Calculated properties

r²SCAN+rVV10 shifted to the HSE06 gap run on Tm2MgSe4 (No. 227) (remark: 4f levels left out) finished: refractive index n (λ → ∞) = 2.39, ion-clamped dielectric constant = 5.72, refractive index n (λ = 589 nm) = 2.55, direct absorption edge (α = 1 μm⁻¹) = 3.15 eV, theoretical offset of the absorption onset above the band gap = 0.92 eV, direct absorption edge (α = 10 μm⁻¹) = 3.58 eV
r²SCAN shifted to the HSE06 gap with spin–orbit coupling run on CsRb3Au4 (R-3m) finished: refractive index n (λ → ∞) = 2.55, ion-clamped dielectric constant = 6.51, refractive index n (λ = 589 nm) = 3.25, Δn (long-wavelength limit) = 0.002, birefringence at a wavelength of 589 nm = 0.003, direct absorption edge (α = 1 μm⁻¹) = 1.47 eV
r²SCAN shifted to the HSE06 gap run on K3Rh(C2O4)2Cl2·4H2O (No. 12) finished: refractive index n (λ → ∞) = 1.64, ion-clamped dielectric constant = 2.69, refractive index n (λ = 589 nm) = 1.67, Δn (long-wavelength limit) = 0.189, birefringence at a wavelength of 589 nm = 0.213, Abbe number = 32
r²SCAN shifted to the HSE06 gap run on InGaF6 (No. 148) finished: refractive index n (λ → ∞) = 1.47, ion-clamped dielectric constant = 2.15, refractive index n (λ = 589 nm) = 1.47, Δn (long-wavelength limit) = 0.001, birefringence at a wavelength of 589 nm = 0.001, Abbe number = 85
r²SCAN shifted to the HSE06 gap run on LiB6O9F (No. 33) finished: refractive index n (λ → ∞) = 1.52, ion-clamped dielectric constant = 2.30, refractive index n (λ = 589 nm) = 1.53, Δn (long-wavelength limit) = 0.053, birefringence at a wavelength of 589 nm = 0.054, Abbe number = 85
r²SCAN shifted to the HSE06 gap run on CrAsTe (No. 198) finished: refractive index n (λ → ∞) = 4.00, ion-clamped dielectric constant = 16.0, refractive index n (λ = 589 nm) = 4.96, direct absorption edge (α = 1 μm⁻¹) = 1.41 eV, theoretical offset of the absorption onset above the band gap = 0.37 eV, direct absorption edge (α = 10 μm⁻¹) = 1.72 eV
r²SCAN+rVV10 shifted to the HSE06 gap run on K3LiPu2Se6 (No. 12) finished: refractive index n (λ → ∞) = 2.61, ion-clamped dielectric constant = 6.79, refractive index n (λ = 589 nm) = 2.91, Δn (long-wavelength limit) = 0.591, birefringence at a wavelength of 589 nm = 0.828, direct absorption edge (α = 1 μm⁻¹) = 1.44 eV
r²SCAN shifted to the HSE06 gap run on LiSrP (P-6m2) finished: refractive index n (λ → ∞) = 2.69, ion-clamped dielectric constant = 7.23, refractive index n (λ = 589 nm) = 3.19, Δn (long-wavelength limit) = 0.237, birefringence at a wavelength of 589 nm = 0.486, direct absorption edge (α = 1 μm⁻¹) = 1.77 eV
r²SCAN+rVV10 shifted to the HSE06 gap run on P4N3Cl11 (No. 146) finished: refractive index n (λ → ∞) = 1.77, ion-clamped dielectric constant = 3.13, refractive index n (λ = 589 nm) = 1.81, Δn (long-wavelength limit) = 0.022, birefringence at a wavelength of 589 nm = 0.023, Abbe number = 24
r²SCAN shifted to the HSE06 gap run on ScAm3O6 (No. 148) finished: refractive index n (λ → ∞) = 2.35, ion-clamped dielectric constant = 5.51, refractive index n (λ = 589 nm) = 2.67, Δn (long-wavelength limit) = 0.116, birefringence at a wavelength of 589 nm = 0.177, direct absorption edge (α = 1 μm⁻¹) = 2.63 eV
r²SCAN+U shifted to the HSE06 gap run on W2(HPO4)3(PO4) (No. 1) finished: refractive index n (λ → ∞) = 1.85, ion-clamped dielectric constant = 3.44, refractive index n (λ = 589 nm) = 1.87, Δn (long-wavelength limit) = 0.111, birefringence at a wavelength of 589 nm = 0.314, direct absorption edge (α = 1 μm⁻¹) = 1.47 eV
r²SCAN+rVV10 shifted to the HSE06 gap run on C6H4Cl2O2 (No. 14) finished: refractive index n (λ → ∞) = 1.81, ion-clamped dielectric constant = 3.26, refractive index n (λ = 589 nm) = 1.85, Δn (long-wavelength limit) = 0.459, birefringence at a wavelength of 589 nm = 0.510, Abbe number = 23
r²SCAN shifted to the HSE06 gap run on CeUO5 (No. 15) finished: refractive index n (λ → ∞) = 2.21, ion-clamped dielectric constant = 4.88, refractive index n (λ = 589 nm) = 2.31, Δn (long-wavelength limit) = 0.262, birefringence at a wavelength of 589 nm = 0.292, Abbe number = 15
r²SCAN shifted to the HSE06 gap run on Li2SrSiS4 (I-42m) finished: refractive index n (λ → ∞) = 2.10, ion-clamped dielectric constant = 4.41, refractive index n (λ = 589 nm) = 2.16, Δn (long-wavelength limit) = 0.010, birefringence at a wavelength of 589 nm = 0.012, Abbe number = 25
r²SCAN+U shifted to the HSE06 gap run on Fr2MoOF5 (No. 107) finished: refractive index n (λ → ∞) = 1.60, ion-clamped dielectric constant = 2.57, refractive index n (λ = 589 nm) = 1.62, Δn (long-wavelength limit) = 0.126, birefringence at a wavelength of 589 nm = 0.141, Abbe number = 44
r²SCAN shifted to the HSE06 gap run on TlZn3GaO6 (No. 160) finished: refractive index n (λ → ∞) = 2.05, ion-clamped dielectric constant = 4.20, refractive index n (λ = 589 nm) = 2.21, Δn (long-wavelength limit) = 0.009, birefringence at a wavelength of 589 nm = 0.025, direct absorption edge (α = 1 μm⁻¹) = 2.24 eV
r²SCAN shifted to the HSE06 gap run on Na2ThNpN4 (P2/m) finished: refractive index n (λ → ∞) = 2.57, ion-clamped dielectric constant = 6.60, refractive index n (λ = 589 nm) = 2.82, Δn (long-wavelength limit) = 0.565, birefringence at a wavelength of 589 nm = 0.706, direct absorption edge (α = 1 μm⁻¹) = 2.52 eV
r²SCAN shifted to the HSE06 gap run on CsCaHF2 (P4/mmm) finished: refractive index n (λ → ∞) = 1.59, ion-clamped dielectric constant = 2.53, refractive index n (λ = 589 nm) = 1.61, Δn (long-wavelength limit) = 0.003, birefringence at a wavelength of 589 nm = 0.003, Abbe number = 45
r²SCAN+rVV10 shifted to the HSE06 gap run on HfGeSe6 (No. 12) finished: refractive index n (λ → ∞) = 3.77, ion-clamped dielectric constant = 14.2, refractive index n (λ = 589 nm) = 3.90, Δn (long-wavelength limit) = 1.323, birefringence at a wavelength of 589 nm = 1.243, direct absorption edge (α = 1 μm⁻¹) = 0.79 eV
r²SCAN+rVV10 shifted to the HSE06 gap run on C15H12N4S (P-1) finished: refractive index n (λ → ∞) = 1.83, ion-clamped dielectric constant = 3.33, refractive index n (λ = 589 nm) = 1.89, Δn (long-wavelength limit) = 0.450, birefringence at a wavelength of 589 nm = 0.540, Abbe number = 16
r²SCAN+rVV10 shifted to the HSE06 gap run on K2PmInCl6 (No. 146) finished: refractive index n (λ → ∞) = 1.73, ion-clamped dielectric constant = 3.01, refractive index n (λ = 589 nm) = 1.78, Δn (long-wavelength limit) = 0.013, birefringence at a wavelength of 589 nm = 0.011, Abbe number = 22
r²SCAN+rVV10 shifted to the HSE06 gap run on Mg3AsP (No. 11) finished: refractive index n (λ → ∞) = 2.56, ion-clamped dielectric constant = 6.56, refractive index n (λ = 589 nm) = 2.82, Δn (long-wavelength limit) = 0.044, birefringence at a wavelength of 589 nm = 0.066, direct absorption edge (α = 1 μm⁻¹) = 2.59 eV
r²SCAN+U shifted to the HSE06 gap run on BaFe2O(BO3)2 (No. 155) finished: refractive index n (λ → ∞) = 1.68, ion-clamped dielectric constant = 2.82, refractive index n (λ = 589 nm) = 1.71, Δn (long-wavelength limit) = 0.064, birefringence at a wavelength of 589 nm = 0.077, Abbe number = 27
r²SCAN shifted to the HSE06 gap with spin–orbit coupling run on LaTeCl (No. 129) finished: refractive index n (λ → ∞) = 2.74, ion-clamped dielectric constant = 7.49, refractive index n (λ = 589 nm) = 3.13, Δn (long-wavelength limit) = 0.176, birefringence at a wavelength of 589 nm = 0.340, direct absorption edge (α = 1 μm⁻¹) = 1.64 eV